Computed values

Compound & Symmetry & System & observed & Theory & Remark & Result \\
\hline
LaNiO6At & P312 & neutral At interstitial, 27-atom cell, from the pure elements & - & r2SCAN+rVV10 & - & formation enthalpy 4.35 eV \\
tetragonal Ir-Ni compound IrNi(001) surface & I4₁/amd & 11.2 Å film & - & r2SCAN+rVV10 & doubtful: it includes the strain energy of another functional's geometry & specific surface energy 3.51 J/m² \\
rhombohedral LaScFe₂O₆ (lanthanum scandium iron oxide) & R3 & neutral scandium antisite on the iron site (site 1 of 2), 40-atom cell & - & r2SCAN & - & average outward relaxation of the first-neighbor shell around the defect 0.047 angstrom; maximum host-atom displacement Δr_max 0.074 angstrom \\
FeB-type TiSi & Pnma & Sb substituting for Ti, 1 in 16 & - & PBEsol & - & DOS near EF (about ±0.4 eV) 0.482 states/eV per atom \\
tetragonal Fe₂NiAs (iron nickel arsenide) & I4/mmm & (100) surface, 5.2 Å film & - & PBEsol & - & work function 4.52 eV \\
hexagonal Ni₂SnTe₂ (nickel tin telluride) & P6₃/mmc & - & - & TM & doubtful: it includes the strain energy of another functional's geometry & formation energy per atom -0.33 eV atom⁻¹ \\
L12 TiAl₃(111) surface & - & 4.6 Å film & - & LDA & doubtful: it includes the strain energy of another functional's geometry & specific surface energy 1.49 J/m² \\
hexagonal N2 S2 Si1 V2 & P6̄m2 & neutral native silicon interstitial, 28-atom cell & - & HSE06 & doubtful & calculated width of the largest electronic gap close to EF 0.229 eV; calculated gap between the highest occupied and lowest unoccupied levels 0.229 eV \\
cubic Ti-Fe-Co-Ga compound TiFeCoGa & F4̄3m & - & - & r2SCAN & - & formation energy per atom -0.37 eV atom⁻¹ \\
rhombohedral RbIrTe₂ (rubidium iridium telluride) & R3̄m & (112̄0) surface, 4.1 Å film & - & LDA & - & calculated band-gap energy 0.00 eV \\
trigonal K₃Ta₂PbO₉ (potassium tantalum lead oxide) & P3̄m1 & neutral lead antisite on the tantalum site, 30-atom cell, from the pure elements & - & PBEsol & - & formation enthalpy 9.99 eV \\
hexagonal AlB₂ (aluminum boride) & P6/mmm & aluminum-site zirconium, 1 in 18 & - & HSE06 & doubtful & substitution energy E_sub -1.95 eV \\
hexagonal Hf-In compound Hf₃In & P6₃/mmc & - & - & r2SCAN & - & elastic modulus C33 220.8 GPa; elastic modulus C44 57.74 GPa; Poisson's ratio (Hill) 0.290; vL (polycrystal) 3.864 km s⁻¹; isotropic aggregate VS 2.102 km s⁻¹; Debye temperature derived from elastic moduli 250.8 K \\
chalcopyrite CuGaTe₂ & - & gallium-site molybdenum, 1 in 10 & undoped CuGaTe2 (chalcopyrite, I-42d): band gap 1.24 eV (direct) & HSEsol & - & calculated width of the largest electronic gap close to EF 1.216 eV; calculated gap between the highest occupied and lowest unoccupied levels 1.216 eV; total magnetization of the cell 1 μB; maximum site-projected spin moment 0.873 μB \\
orthorhombic Ce₂Si₇ (cerium silicide) & Cmmm & - & - & BEEF-vdW & - & DOS near EF (about ±0.4 eV) 1.127 states/eV per atom \\
tetragonal LaInO (lanthanum indium oxide) & P4/nmm & (100) surface, 10.1 Å film & - & HISS+SOC & - & calculated band-gap energy 0.00 eV \\